DFT results

YTiRuO6 in P21/c by r2SCAN meta-GGA => ρ_calc 5.41 g/cc, signed distance to the hull of all other phases (positive above) 7 meV per atom, atomisation energy per atom 6.23 eV per atom
manganese platinum oxide Mn3PtO6 in Cmmm, no. 65 by r2SCAN+U => ρ_calc 7.16 g/cc, signed distance to the hull of all other phases (positive above) 33 meV per atom, density of states at the Fermi energy 0.21 per eV per atom
SrRhO3 in Pnma by r2SCAN meta-GGA => ρ_calc 6.53 g/cc, signed distance to the hull of all other phases (positive above) 20 meV per atom, atomisation energy per atom 4.97 eV per atom, density of states at the Fermi energy 0.41 per eV per atom
W2MoAl2Si4 in C222 by r2SCAN meta-GGA => ρ_calc 8.36 g/cc, signed distance to the hull of all other phases (positive above) 6 meV per atom, atomisation energy per atom 5.60 eV per atom, density of states at the Fermi energy 0.37 per eV per atom
La-Pd-Au compound La3Pd7Au2 in P4/mmm, no. 123 by r2SCAN+rVV10 => ρ_calc 11.45 g/cc, signed distance to the hull of all other phases (positive above) 25 meV per atom, atomisation energy per atom 5.07 eV per atom, density of states at the Fermi energy 0.11 per eV per atom
lithium silver tantalum telluride Li2AgTaTe4 in P2/m, no. 10 by r2SCAN meta-GGA => ρ_calc 6.75 g/cc, signed distance to the hull of all other phases (positive above) 124 meV per atom, atomisation energy per atom 3.41 eV per atom, density of states at the Fermi energy 0.12 per eV per atom
2H delafossite CuGaO2 by r2SCAN+U => ρ_calc 6.28 g/cc, signed distance to the hull of all other phases (positive above) -27 meV per atom [measured: CuGaO2 (R-3m): density = 6.034 g/cm³ (X-ray)]
Ge4Te3Se in Pm, no. 6 by r2SCAN+rVV10 => ρ_calc 5.74 g/cc, signed distance to the hull of all other phases (positive above) 61 meV per atom, atomisation energy per atom 3.36 eV per atom
Ba2BiAlTe5 in Pnma by r2SCAN meta-GGA => ρ_calc 5.63 g/cc, signed distance to the hull of all other phases (positive above) 0 meV per atom, atomisation energy per atom 3.57 eV per atom
rhenium copper silicide Re8CuSi5 in P4/mmm, no. 123 by r2SCAN meta-GGA => ρ_calc 15.16 g/cc, signed distance to the hull of all other phases (positive above) 110 meV per atom, atomisation energy per atom 6.41 eV per atom, density of states at the Fermi energy 0.37 per eV per atom
Zr-Pt-Pb compound Zr6Pt2Pb in I4/mcm, no. 140 by GGA-PBEsol => ρ_calc 10.07 g/cc, signed distance to the hull of all other phases (positive above) 92 meV per atom, density of states at the Fermi energy 1.10 per eV per atom
Hf2ZrB4N in R-3m, no. 166 by r2SCAN meta-GGA => ρ_calc 10.00 g/cc, signed distance to the hull of all other phases (positive above) 47 meV per atom, atomisation energy per atom 7.24 eV per atom, density of states at the Fermi energy 0.18 per eV per atom
KB4N4 in R3m, no. 160 by r2SCAN+rVV10 => ρ_calc 1.43 g/cc, signed distance to the hull of all other phases (positive above) 53 meV per atom, atomisation energy per atom 6.23 eV per atom, density of states at the Fermi energy 0.10 per eV per atom
palladium platinum sulfide PdPt3S4 in P4_2/m, no. 84 by r2SCAN meta-GGA => ρ_calc 9.92 g/cc, signed distance to the hull of all other phases (positive above) 23 meV per atom, atomisation energy per atom 4.62 eV per atom
titanium tungsten carbide TiW7C in P4/mmm, no. 123 by r2SCAN meta-GGA => ρ_calc 16.64 g/cc, signed distance to the hull of all other phases (positive above) 78 meV per atom, atomisation energy per atom 7.70 eV per atom, density of states at the Fermi energy 0.39 per eV per atom
MoNS in R-3m, no. 166 by r2SCAN+rVV10 => ρ_calc 5.83 g/cc, signed distance to the hull of all other phases (positive above) 86 meV per atom, atomisation energy per atom 5.28 eV per atom